Simulation summary

InAu<sub>2</sub>Sb in Pm was studied in DFT-HSE06, where its calculated band gap equals 0.00 eV.